With binary-encounter-Bethe (BEB) theory on Hartree-Fock orbitals with an ωB97M-V threshold, we obtain for gaseous Mo(C4H6)(CO)3 (name: (butadiene)tricarbonylmolybdenum) (remark: not checked against measurements; Hartree-Fock's electronic state may differ from DFT's) an electron-impact ionization rate coefficient (Maxwellian electrons, kT = 2 eV) of 1.4e-15 m³/s, an electron-impact ionization rate coefficient (Maxwellian electrons, kT = 3 eV) of 7.3e-15 m³/s, an electron-impact ionization rate coefficient (Maxwellian electrons, kT = 5 eV) of 3.5e-14 m³/s and an electron-impact ionization rate coefficient (Maxwellian electrons, kT = 10 eV) of 1.6e-13 m³/s.
Calculations on gaseous WClBr3 (name: tribromochlorotungsten) with binary-encounter-Bethe (BEB) theory on Hartree-Fock orbitals with an ωB97M-V threshold (remark: not checked against measurements; Hartree-Fock's electronic state may differ from DFT's) yield an electron-impact ionization rate coefficient (Maxwellian electrons, kT = 2 eV) of 5.9e-16 m³/s, an electron-impact ionization rate coefficient (Maxwellian electrons, kT = 3 eV) of 4.4e-15 m³/s, an electron-impact ionization rate coefficient (Maxwellian electrons, kT = 5 eV) of 2.8e-14 m³/s and an electron-impact ionization rate coefficient (Maxwellian electrons, kT = 10 eV) of 1.4e-13 m³/s.
With binary-encounter-Bethe (BEB) theory on Hartree-Fock orbitals with an ωB97M-V threshold, we obtain for gaseous WPhCl5 (name: pentachloro(phenyl)tungsten) (remark: not checked against measurements; Hartree-Fock's electronic state may differ from DFT's) an electron-impact ionization rate coefficient (Maxwellian electrons, kT = 2 eV) of 7.2e-16 m³/s, an electron-impact ionization rate coefficient (Maxwellian electrons, kT = 3 eV) of 5.8e-15 m³/s, an electron-impact ionization rate coefficient (Maxwellian electrons, kT = 5 eV) of 3.9e-14 m³/s and an electron-impact ionization rate coefficient (Maxwellian electrons, kT = 10 eV) of 2.1e-13 m³/s.
With binary-encounter-Bethe (BEB) theory on Hartree-Fock orbitals with an ωB97M-V threshold, we obtain for gaseous TiCpMe3 (name: (cyclopentadienyl)trimethyltitanium) (remark: not checked against measurements; Hartree-Fock's electronic state may differ from DFT's) an electron-impact ionization rate coefficient (Maxwellian electrons, kT = 2 eV) of 7.1e-16 m³/s, an electron-impact ionization rate coefficient (Maxwellian electrons, kT = 3 eV) of 5.3e-15 m³/s, an electron-impact ionization rate coefficient (Maxwellian electrons, kT = 5 eV) of 3.2e-14 m³/s and an electron-impact ionization rate coefficient (Maxwellian electrons, kT = 10 eV) of 1.6e-13 m³/s.
Calculations on gaseous CuCp(OH2) (name: aqua(cyclopentadienyl)copper) with binary-encounter-Bethe (BEB) theory on Hartree-Fock orbitals with an ωB97M-V threshold (remark: not checked against measurements; Hartree-Fock's electronic state may differ from DFT's) yield an electron-impact ionization rate coefficient (Maxwellian electrons, kT = 2 eV) of 1.5e-15 m³/s, an electron-impact ionization rate coefficient (Maxwellian electrons, kT = 3 eV) of 6.9e-15 m³/s, an electron-impact ionization rate coefficient (Maxwellian electrons, kT = 5 eV) of 3e-14 m³/s and an electron-impact ionization rate coefficient (Maxwellian electrons, kT = 10 eV) of 1.2e-13 m³/s.
With binary-encounter-Bethe (BEB) theory on Hartree-Fock orbitals with an ωB97M-V threshold, we obtain for gaseous Ta(SH)4 (name: tetrakis(sulfanyl)tantalum) (remark: not checked against measurements; Hartree-Fock's electronic state may differ from DFT's) an electron-impact ionization rate coefficient (Maxwellian electrons, kT = 2 eV) of 7.9e-16 m³/s, an electron-impact ionization rate coefficient (Maxwellian electrons, kT = 3 eV) of 5.7e-15 m³/s, an electron-impact ionization rate coefficient (Maxwellian electrons, kT = 5 eV) of 3.4e-14 m³/s and an electron-impact ionization rate coefficient (Maxwellian electrons, kT = 10 eV) of 1.6e-13 m³/s.
Calculations on gaseous W(tBu)F5 (name: (tert-butyl)pentafluorotungsten) with binary-encounter-Bethe (BEB) theory on Hartree-Fock orbitals with an ωB97M-V threshold (remark: not checked against measurements; Hartree-Fock's electronic state may differ from DFT's) yield an electron-impact ionization rate coefficient (Maxwellian electrons, kT = 2 eV) of 1.2e-16 m³/s, an electron-impact ionization rate coefficient (Maxwellian electrons, kT = 3 eV) of 1.3e-15 m³/s, an electron-impact ionization rate coefficient (Maxwellian electrons, kT = 5 eV) of 1.2e-14 m³/s and an electron-impact ionization rate coefficient (Maxwellian electrons, kT = 10 eV) of 8.2e-14 m³/s.
With binary-encounter-Bethe (BEB) theory on Hartree-Fock orbitals with an ωB97M-V threshold, we obtain for gaseous Ba(OH) (name: hydroxobarium) (remark: not checked against measurements; too low, as an outer core shell is left out) an electron-impact ionization rate coefficient (Maxwellian electrons, kT = 2 eV) of 1e-14 m³/s, an electron-impact ionization rate coefficient (Maxwellian electrons, kT = 3 eV) of 2.7e-14 m³/s, an electron-impact ionization rate coefficient (Maxwellian electrons, kT = 5 eV) of 6.3e-14 m³/s and an electron-impact ionization rate coefficient (Maxwellian electrons, kT = 10 eV) of 1.4e-13 m³/s.
Calculations on gaseous ZnMe(NEt2) (name: (diethylamido)(methyl)zinc) with binary-encounter-Bethe (BEB) theory on Hartree-Fock orbitals with an ωB97M-V threshold (remark: not checked against measurements) yield an electron-impact ionization rate coefficient (Maxwellian electrons, kT = 2 eV) of 7.5e-16 m³/s, an electron-impact ionization rate coefficient (Maxwellian electrons, kT = 3 eV) of 4.5e-15 m³/s, an electron-impact ionization rate coefficient (Maxwellian electrons, kT = 5 eV) of 2.6e-14 m³/s and an electron-impact ionization rate coefficient (Maxwellian electrons, kT = 10 eV) of 1.3e-13 m³/s.
Calculations on gaseous NbH (name: niobium monohydride) with binary-encounter-Bethe (BEB) theory on Hartree-Fock orbitals with an ωB97M-V threshold (remark: not checked against measurements; Hartree-Fock's electronic state may differ from DFT's) yield an electron-impact ionization rate coefficient (Maxwellian electrons, kT = 2 eV) of 1.1e-15 m³/s, an electron-impact ionization rate coefficient (Maxwellian electrons, kT = 3 eV) of 5.3e-15 m³/s, an electron-impact ionization rate coefficient (Maxwellian electrons, kT = 5 eV) of 2.2e-14 m³/s and an electron-impact ionization rate coefficient (Maxwellian electrons, kT = 10 eV) of 7.6e-14 m³/s.
Calculations on gaseous GaHF2 (name: difluorohydridogallium) with binary-encounter-Bethe (BEB) theory on Hartree-Fock orbitals with an ωB97M-V threshold (remark: not checked against measurements) yield an electron-impact ionization rate coefficient (Maxwellian electrons, kT = 2 eV) of 1.7e-17 m³/s, an electron-impact ionization rate coefficient (Maxwellian electrons, kT = 3 eV) of 2.5e-16 m³/s, an electron-impact ionization rate coefficient (Maxwellian electrons, kT = 5 eV) of 2.7e-15 m³/s and an electron-impact ionization rate coefficient (Maxwellian electrons, kT = 10 eV) of 2.1e-14 m³/s.
Calculations on gaseous Co(EtCp) (name: (ethylcyclopentadienyl)cobalt) with binary-encounter-Bethe (BEB) theory on Hartree-Fock orbitals with an ωB97M-V threshold (remark: not checked against measurements; Hartree-Fock's electronic state may differ from DFT's) yield an electron-impact ionization rate coefficient (Maxwellian electrons, kT = 2 eV) of 1.5e-15 m³/s, an electron-impact ionization rate coefficient (Maxwellian electrons, kT = 3 eV) of 7.1e-15 m³/s, an electron-impact ionization rate coefficient (Maxwellian electrons, kT = 5 eV) of 3.2e-14 m³/s and an electron-impact ionization rate coefficient (Maxwellian electrons, kT = 10 eV) of 1.4e-13 m³/s.
Calculations on gaseous NbF5(AsH3) (name: (arsine)pentafluoroniobium) with binary-encounter-Bethe (BEB) theory on Hartree-Fock orbitals with an ωB97M-V threshold (remark: not checked against measurements; Hartree-Fock's electronic state may differ from DFT's) yield an electron-impact ionization rate coefficient (Maxwellian electrons, kT = 2 eV) of 6.6e-17 m³/s, an electron-impact ionization rate coefficient (Maxwellian electrons, kT = 3 eV) of 7.8e-16 m³/s, an electron-impact ionization rate coefficient (Maxwellian electrons, kT = 5 eV) of 7.5e-15 m³/s and an electron-impact ionization rate coefficient (Maxwellian electrons, kT = 10 eV) of 5.4e-14 m³/s.
With binary-encounter-Bethe (BEB) theory on Hartree-Fock orbitals with an ωB97M-V threshold, we obtain for gaseous Rh(N2) (name: (dinitrogen)rhodium) (remark: not checked against measurements; Hartree-Fock's electronic state may differ from DFT's) an electron-impact ionization rate coefficient (Maxwellian electrons, kT = 2 eV) of 6.6e-16 m³/s, an electron-impact ionization rate coefficient (Maxwellian electrons, kT = 3 eV) of 3.4e-15 m³/s, an electron-impact ionization rate coefficient (Maxwellian electrons, kT = 5 eV) of 1.6e-14 m³/s and an electron-impact ionization rate coefficient (Maxwellian electrons, kT = 10 eV) of 6.4e-14 m³/s.
Calculations on gaseous SnCl(NH2)3 (name: triamidochlorotin) with binary-encounter-Bethe (BEB) theory on Hartree-Fock orbitals with an ωB97M-V threshold (remark: not checked against measurements) yield an electron-impact ionization rate coefficient (Maxwellian electrons, kT = 2 eV) of 3.3e-16 m³/s, an electron-impact ionization rate coefficient (Maxwellian electrons, kT = 3 eV) of 2.8e-15 m³/s, an electron-impact ionization rate coefficient (Maxwellian electrons, kT = 5 eV) of 1.8e-14 m³/s and an electron-impact ionization rate coefficient (Maxwellian electrons, kT = 10 eV) of 9.7e-14 m³/s.
With binary-encounter-Bethe (BEB) theory on Hartree-Fock orbitals with an ωB97M-V threshold, we obtain for gaseous BF2(OH2) (name: aquadifluoroboron) (remark: not checked against measurements) an electron-impact ionization rate coefficient (Maxwellian electrons, kT = 2 eV) of 2e-16 m³/s, an electron-impact ionization rate coefficient (Maxwellian electrons, kT = 3 eV) of 1.1e-15 m³/s, an electron-impact ionization rate coefficient (Maxwellian electrons, kT = 5 eV) of 5.6e-15 m³/s and an electron-impact ionization rate coefficient (Maxwellian electrons, kT = 10 eV) of 3e-14 m³/s.